binary-encounter-Bethe (BEB) theory on Hartree-Fock orbitals with an ωB97M-V threshold gives gaseous BMe(OtBu) (name: (tert-butoxo)(methyl)boron) (remark: not checked against measurements) a σ_ion (total, electron impact, 8 eV) of 0.198 Å², a σ_ion (total, electron impact, 10 eV) of 0.524 Å², a σ_ion (total, electron impact, 12 eV) of 0.794 Å², a σ_ion (total, electron impact, 15 eV) of 1.70 Å², a σ_ion (total, electron impact, 20 eV) of 5.18 Å² and a σ_ion (total, electron impact, 30 eV) of 10.6 Å². HSE06 on r2SCAN geometries predicts that an O atom (bonded to 1 In and 2 Ga; 3.46 Å from the defect) at interstitial H (charge +1; as a hydroxyl; nearest metals Zn at 2.4 Å, In at 2.5 Å, Zn at 2.8 Å, Zn at 2.9 Å and Ga at 3.2 Å) in amorphous InGaZnO4 of low density (4.75 g/cm³) (remark: such values missed their lab check; a learned potential made the glass; includes a lasting rearrangement of the glass) has a ¹⁷O QCC (C_Q) of 4.96 MHz. r2SCAN+rVV10 predicts that CF2 on hydroxyl-covered β-Ga2O3(010), terminal OH density 5.8 nm⁻², bridging OH density 5.8 nm⁻² (coverage 0.73 per nm², intact) (remark: not checked against measurements; at best metastable, as a reacted form is lower in r2SCAN+rVV10; a bond of the surface opens) has an E_ads (negative for stable adsorption) of -1.81 eV. r2SCAN+rVV10 gives chlorotrimethylsilane adsorbed on bare Mo(110) slab (1.12 nm² cell) a μ_cell(after adsorption) − μ_cell(before adsorption), positive for the positive end outward of 0.71 e Å, an adsorption-induced work function change of -1.16 eV, a zero-point correction to the adsorption energy, ΔE_ZPE of -0.02 eV and a harmonic entropy change of adsorption, ΔS_ads(250 °C, 1 bar) of -146 J/(mol K). PBE0-D3(BJ)/SMD//B3LYP-D4 predicts that aqueous-phase scission of the silicon–germanium bond in SiH2(GeH3)-GeH3 (a molecular model for SiGe) by H3PO4 (3 further explicit waters, etchant at 1 mol/L, direct path with no adduct) (remark: this method missed its lab check; in ωB97M-V/SMD it lies below a neighboring minimum, so is no barrier from that side) has a free energy of the hydrogen-transfer transition state TS2 with respect to the isolated reactants at 25 °C of 99.0 kJ/mol. HSE06 gives Zn on Si's site next to Zn on Si's site in diamond cubic Si (space group Fd-3m) (charge -1, spin 1/2, about C2h symmetry, nucleus: Si with 4 Si at 2.36 Å, 3.84 Å from the atom with the most spin, mean of 4 alike) (remark: probably depends on the cell's size) a N↑ − N↓ in the atom's Voronoi cell of 0.011 electrons and a p-orbital spin population in the atom's PAW sphere of 0.005 electrons. r²SCAN gives Cl at the Σ9 (111)/(-1-15)[1-10] asymmetric tilt grain boundary in fcc Cu (1.0 solute atoms per nm²) (remark: this method missed its lab check; a lower structure may exist) a solute segregation energy from its most stable site in bulk Cu to the most favourable segregation site (negative for exothermic segregation) of -0.75 eV. r²SCAN predicts that F interstitial migration in cubic diamond (carbon) (path: the lowest for long-range travel, charge -1) (remark: depends on the cell's size) has an Em of 0.73 eV.